According to r2SCAN, a free-standing 0.78 nm thick (10-11) film of hexagonal tantalum disilicide (TaSi2) (#180) (20 atomic layers, symmetric Si termination, as-cut d_12 = 0.67 Å to the subsurface Si layer) (remark: this method missed its lab check on elements' work functions) has a workfunction ϕ of 5.08 eV. At the RPBE//r2SCAN+rVV10 level, the reaction O-AlMeCl* + N2H4 → O-AlCl(NHNH2)* + CH4 (co-reactant's ligand exchange; following O-H* + AlMe2Cl → O-AlMeCl* + CH4; the grafted Al is bonded to one O and one OH of the surface) on α-cristobalite SiO2(101) with 4.9 single silanols per nm² (1.63 nm² cell) (remark: r2SCAN+rVV10 missed its lab check on barriers; a lower path may exist) shows an intrinsic activation energy (adsorbed state to transition state) of 1.31 eV, a TS energy relative to isolated reactants of 0.44 eV and a ΔE‡_rev (adsorbed products → TS) of 1.01 eV. At the ωB97X-D3(BJ) level, the gas-phase oxidative addition Rh(EtCp)(CO) + CH4 → RhH(EtCp)(CH3)(CO) shows a product C-H distance for the bond that was broken of 2.36 angstrom, a Mayer bond order of the broken C-H bond in the product of 0.05, a newly formed Rh–C bond distance in the product of 2.08 angstrom, a MBO of the newly formed Rh–C bond in the product of 0.96, a newly formed Rh–H bond distance in the product of 1.54 angstrom and a MBO of the newly formed Rh–H bond in the product of 0.86. According to B2GP-PLYP-D3(BJ)//ωB97X-D3(BJ), gaseous TePh2 (name: diphenyltellurium) (remark: not checked against measurements) has a VIE of 7.37 eV and an adiabatic ionization energy of 7.29 eV. According to B3LYP-D4/C-PCM with 12 explicit outer waters, aqueous [Fe(C10H13N2O8)(H2O)] (pentagonal bipyramidal, sextet, ligand bound by 2 amine N and 4 carboxyl O, protonated at carboxyl O; ligand, in any protonation state: ethylenediaminetetraacetate) has a mean length of the Fe–O bonds to the ligand's carboxyl donors of 2.049 angstrom, a mean length of the Fe–N bonds to the ligand's amine donors of 2.384 angstrom, a mean Fe–O(H2O) bond length of 2.153 angstrom, a total number of HBs donated to the outer solvating waters of 3 and a no. of H-bonds accepted from outer H₂O of 8. At the r2SCAN+rVV10//rev-vdW-DF2 level, the reaction CH2NH2* → CH2NH* + H* on Al-terminated NiAl(100) (remark: the same calculation in rev-vdW-DF2 missed its lab check) shows a transition-state energy relative to the adsorbed reactant of 1.05 eV. According to finite-field PBEsol, those unreacted Si-H bonds that were held in place (6 per cell) around the step BCl3(g) → BCl2* + Cl* (at two bonded surface atoms (bare Si and bare Si)) on otherwise hydrogen-terminated Si(110) surface (slab model with a cell area of 1.3 nm²) (remark: not checked against measurements; the product may have lower forms; each bond is taken as a local mode) has a ΣI_IR of their stretches (after the step, E ∥ surface normal) of 27 km/mol. According to r2SCAN, an O atom (bonded to 4 Zn at 1.92 to 2.03 Å) in amorphous Ga-Zn oxide (Ga:Zn = 1:5) (defect-free, quenched sample 7) (remark: such values missed their lab check; a learned potential made the glass) has a nuclear quadrupole coupling constant C_Q of ¹⁷O of -2.20 MHz and a quadrupolar asymmetry parameter η_Q of 0.66. According to r2SCAN+rVV10, the etch reaction ZnCl2(s) + H2O(g) → ZnCl(OH)(g) + HCl(g) of bulk solid phase of ZnCl2 (Pna21) has an overall reaction energy per removed atom of 2.58 eV. At the r2SCAN on HSE06 geometries level, a Mo-for-Si substitution in 4H-silicon carbide (4H polytype, charge -1, spin 3/2, on the quasi-cubic site of Si, about Cs symmetry, nucleus: Mo with 4 C at 2.05 to 2.09 Å, part of the defect and with the most spin) shows a spin-up minus spin-down electron count in the atom's Voronoi cell of 1.857 electrons. At the r2SCAN level, a Zn atom (bonded to 5 O; 3.28 Å from the defect) at an O vacancy holding one H (charge +1; as H on metal; the missing O was bonded to 4 Zn; nearest metals Zn at 1.9 Å, Zn at 1.9 Å, Zn at 2.4 Å, Zn at 3.1 Å and Zn at 3.2 Å) in amorphous In-Zn oxide (In:Zn = 1:2) (remark: not checked against measurements; a learned potential made the glass; without the cell's charged background, about 0.2 eV higher per unit of positive charge; with the core hole its sign may differ) shows a Zn 1s XPS binding energy shift (initial-state approximation) referenced to the mean of all Zn sites in the defect-free film of 0.23 eV and an initial-state contribution to the Zn 1s binding energy shift, referenced to the same atom with no defect present of 0.01 eV. According to r2SCAN-D4/SMD//B3LYP-D4, the aqueous oxidation of the SiH2-Si back bond at an edge site of an H-capped Si10 cluster modelling silicon (100), by peracetic acid with HF (single-step oxidation, alternative to the lowest path found, 3 added explicit waters, 1 M preassembled etchant) (remark: this method missed its lab check) has a largest free energy barrier at 25 °C measured from the reactants or any preceding minimum of 84.8 kJ mol⁻¹. At the r2SCAN level, an O atom (bonded to 3 In at 2.10 to 2.12 Å) in In-Ga-O in the amorphous phase (In:Ga at. ratio 1:1) (no defects, quench #5) (remark: such values missed their lab check; a learned potential made the glass) shows a nuclear quadrupole coupling constant C_Q of ¹⁷O of 4.68 MHz and a quadrupolar asymmetry parameter η_Q of 0.79. According to r2SCAN, an O vacancy holding one H (charge 0; as H on metal; the missing O was bonded to 2 In and 2 Ga; nearest metals Ga at 2.0 Å, Ga at 2.0 Å, In at 2.5 Å, In at 2.5 Å and In at 3.5 Å) in a-In–Ga–Zn–O with cation ratio In:Ga:Zn = 2:3:1 (remark: not checked against measurements; a learned potential made the glass; this form is never the stable one in HSE06) has an rms EPR linewidth ΔB_rms (whole pattern, In, Ga and H hyperfine structure) of 128.7 mT, a standard deviation of the full EPR spectrum due to In, Ga and H hyperfine splittings excluding the largest-contributing nucleus of 24.0 mT and a normalized participation ratio of the spin density (~170-atom cell) of 0.029. According to HSE06 on r2SCAN geometries, a Ga atom (bonded to 4 O at 1.87 to 1.90 Å) in In-Ga-O in the amorphous phase (In:Ga at. ratio 1:5) (no defects, quench #4) (remark: such values missed their lab check; a learned potential made the glass) has a ⁷¹Ga quadrupolar coupling constant C_Q of -17.7 MHz. At the r2SCAN+rVV10//rev-vdW-DF2 level, BHCl2* → BHCl* + Cl* on Rh(100) (remark: not checked against measurements) shows a ΔE_r (each adsorbed species calculated separately) of -0.71 eV. At the HSE06 level, oxygen vacancy (V_O) in the vicinity of the Al2O3/In0.5Ga0.5As(110) interface (4.2 Å into the amorphous Al2O3 from interface 2, the lower (110) face of In0.5Ga0.5As against Al2O3, at a site bonded to 3 Al, Fermi level at the VBM of In0.5Ga0.5As, against O2 molecules) (remark: one site in one model; includes a wider rearrangement of the stack; a lower structure may be missing; not checked against measurements) shows a ΔH_f (q = +2) of 5.17 eV. According to rev-vdW-DF2, the band of the Zr-O stretch of O bonded to two Hf and Zr (mixed with the skeletal bend at Hf bonded to Cl and six O; one mode per cell) at the reacting site after the step O-H* + ZrCl4 → O-ZrCl3* + HCl on hydroxylated (-111) surface of monoclinic HfO2 with 2.3 terminal OH/nm² and 2.3 bridging OH/nm² (slab model with a cell area of 1.3 nm²) (remark: not checked against measurements; the product may have lower forms) has an infrared intensity I_⊥ (per cell, field perpendicular to the surface plane) of 95 km/mol. According to B3LYP-D4/C-PCM, TS3 (aq.) of OH⁻/N(CH3)4⁺ etching of the Si-O bond in cluster Si(OH)F2-OSi(OH)3 modelling SiO2 (3 further explicit waters, etchant at 1 mol/L, its parts already together, associative path; at this point: Si-O breaks) has a Si–O(leaving group) distance of 2.504 angstrom and an imaginary frequency (absolute value) of 67 1/cm. According to r2SCAN, a Ga atom (bonded to 5 O; 2.77 Å from the defect) at interstitial H (charge -1; as a hydroxyl; nearest metals Ga at 2.5 Å, Zn at 2.7 Å, Ga at 2.8 Å, Zn at 2.9 Å and In at 2.9 Å) in amorphous In-Ga-Zn oxide (In:Ga:Zn = 1:3:6) (remark: not checked against measurements; a learned potential made the glass; metals trap two of the electrons, and in HSE06 such forms are almost never as stable as charge +1; includes a lasting rearrangement of the glass; without the cell's charged background, about 0.2 eV higher per unit of positive charge; with the core hole its sign may differ) has a Ga 1s XPS binding energy shift (initial-state approximation) referenced to the mean of all Ga sites in the defect-free film of -0.17 eV and an initial-state contribution to the Ga 1s binding energy shift, referenced to the same atom with no defect present of -0.05 eV. At the r2SCAN ΔSCF level, a Ta-for-Cd substitution in zinc-blende cadmium telluride (charge +3, atom: Cd with 4 Te at 2.80 to 3.10 Å, 4.8 Å from the defect) (remark: such values missed their lab check, which had only other elements) shows a Cd 3d core-level shift relative to the perfect crystal of 0.83 eV, a Cd 3d initial-state CLS vs. defect-free bulk of 0.85 eV and a final-state term of the Cd 3d CLS (referenced to the defect-free bulk) of -0.02 eV. According to r2SCAN, O trapped at a vacancy of Nb in cubic niobium monocarbide (NbC) (#225) (O coordinated to 5 Nb, host C in off-lattice positions) has an energy quantum of the softest of the three localised oxygen vibrations with the host held fixed of 38 meV, an intermediate ħω of the three localized O modes in a rigid host lattice of 38 meV and a vibrational quantum hν of O in a rigid host (stiffest of three modes) of 49 meV. At the DD-PBE0 on HSE06 geometries level, the complex formed by a Mg-for-Zr substitution and a Ta-for-Zr substitution in baddeleyite (zirconium dioxide) (charge 0, spin 1/2, about C1 symmetry, nucleus: O with 3 Zr at 2.03 to 2.18 Å, 2.92 Å from the atom with the most spin) (remark: this charge is never the stable one) shows a ¹⁷O A_iso of -3.69 MHz, an anisotropic ¹⁷O hyperfine coupling constant b (A∥ = a + 2b) of -4.69 MHz, an electric quadrupole interaction constant eQV_zz/h of O-17 of -0.89 MHz and a spin-up minus spin-down electron count in the atom's Voronoi cell of 0.026 electrons. According to ωB97M-V//r2SCAN+rVV10, the reaction O-Sn(tBu)(NMe2)2* + H2O → O-Sn(tBu)(NMe2)(OH)* + HNMe2 (co-reactant's ligand exchange; following O-H* + Sn(tBu)(NMe2)3 → O-Sn(tBu)(NMe2)2* + HNMe2; the grafted Sn is bonded to one O and one OH of the surface) on hydroxylated (010) surface of β-Ga2O3 with terminal and bridging OH densities of 5.8 and 5.8 nm⁻², respectively (1.37 nm² simulation cell) (remark: r2SCAN+rVV10 missed its lab check on barriers; a higher saddle may lie on the way; a lower path may exist; the barrier may be largely the molecule's release from another site) has a ΔE‡ (from the adsorbed state) of 1.23 eV, an E_TS relative to separated reactants of 0.46 eV and a ΔE‡_rev (adsorbed products) of 0.54 eV. At the LC-ωPBE-D3(BJ)/SMD//B3LYP-D4 level, Si-H scission by HF (aq., SiH(SiH3)F-H cluster for Si) (with 3 extra explicit water molecules and 1 M etchant, via an associative route) (remark: this method missed its lab check) shows a largest free energy barrier at 25 °C measured from the reactants or any preceding minimum of 61.6 kJ mol⁻¹ and a log₁₀(k_TST/s⁻¹) per bond (25 °C, [etchant] = 1 M) of 2.0. At the DD-PBE0 on HSE06 geometries level, the complex formed by a N-for-O substitution and a W-for-Hf substitution in HZO (HfZrO4) (#7) (polar orthorhombic phase, Hf and Zr in alternate (001) planes, charge 0, spin 1/2, on the O site with 2 Hf and 1 Zr at a mean 2.11 Å, about C1 symmetry, nucleus: Hf with 7 O at 2.02 to 2.31 Å, 3.77 Å from the atom with the most spin) (remark: hardly checked against measurements for such a metal; the isotropic part lacks core polarization) shows an isotropic hyperfine coupling constant of ¹⁷⁷Hf of 3.29 MHz and a ¹⁷⁷Hf anisotropic hyperfine parameter b (A∥ = a + 2b) of 0.71 MHz. At the r2SCAN+rVV10 on rev-vdW-DF2 geometries level, an ordered monolayer of the amine C6H7N (R-NH2 → RNH2*, R = phenyl) on pristine (111) facet of Ni (surface density 3.85 molecules per nm², 2 in each cell) (remark: this kind of calculation missed its lab check; such changes were mostly too negative) shows a work function shift ΔΦ on coating of -2.14 eV. According to rev-vdW-DF2, F in-diffusion at the Al-terminated (110) surface of γ-TiAl (indices of the four-atom cell, the most weakly bound atom of an adsorbed layer of 10.2 F atoms/nm² (7 per cell), with the others left on the surface, from its most stable site on the surface to that up to 2.15 Å deep) (remark: not checked against measurements; a lower route may have been missed; rough, as the saddle is mainly a motion of other atoms) has a ZPE correction to the activation energy of -0.01 eV and a preexponential factor A at 300 °C of 3.2e+12 s⁻¹. At the TASK level, an N vacancy close to the SiO2/Al0.25Ga0.75N interface for the two polar orientations of Al0.25Ga0.75N (5.9 Å inside Al0.25Ga0.75N from its N-polar (000-1) interface with SiO2 (interface 2), bonded to 2 Al and 2 Ga) (remark: one site in one model; the same calculation in HSE06 missed its lab check) shows a disproportionation energy U_eff for 2 D^q → D^(q+1) + D^(q−1), q = 0 of 0.28 eV. According to r2SCAN, a Zn atom (bonded to 4 O; 3.19 Å from the defect) at interstitial H (charge -1; as H on metal; nearest metals In at 1.8 Å, Zn at 2.5 Å, Zn at 2.6 Å, Zn at 2.7 Å and Zn at 3.2 Å) in amorphous In-Zn oxide (In:Zn = 1:3) (remark: such values missed their lab check; a learned potential made the glass; usually not the lowest form at this charge) has a ⁶⁷Zn NQCC (C_Q) of -24.2 MHz and a quadrupolar asymmetry parameter η_Q of 0.64. At the LAK on r2SCAN geometries level, a Zn atom (bonded to 4 O; to 5 O without the defect; 2.47 Å from the defect) at an O vacancy (charge 0; the missing O was bonded to 2 Ga and 2 Zn; nearest metals Ga at 1.5 Å, Ga at 1.6 Å, Zn at 2.5 Å, Zn at 2.8 Å and Zn at 3.3 Å) in a-In–Ga–Zn–O with cation ratio In:Ga:Zn = 1:1:4 (remark: such values missed their lab check; a learned potential made the glass; includes a lasting rearrangement of the glass) shows a ⁶⁷Zn NQCC (C_Q) of -14.8 MHz. According to r2SCAN, diffusion of the Ni vacancy along the coincidence interface of Pnma NiSi(010) with Ta-terminated WC-type TaN(0001) (matched at 5:19 surface cells, rotated by 7.4°, TaN strained by 3.5% and -3%) (remark: this method missed its lab check; an idealized interface) has a diffusion barrier along [100] of 1.63 eV, a diffusion barrier along [00-1] of 1.63 eV, a lowest-direction migration energy relative to bulk of -0.48 eV and a migration barrier in the easiest direction minus the bulk's, plus the segregation energy of -1.58 eV.